Simulation summary

r²SCAN gives Y2Sc2Si2N (space group I4/mmm) a Sc–N nearest-neighbor distance of 2.14 angstrom, an Y–N nearest-neighbor distance of 2.53 angstrom and a Sc–Si nearest-neighbor distance of 2.93 angstrom.